Simulation summary

## Ba2Sn3O8 in C2/m, no. 12
rigid-ion Morse (force field) results
wavenumber of the lowest-lying optical phonon at the Brillouin zone centre (negative if imaginary): 81.81 1/cm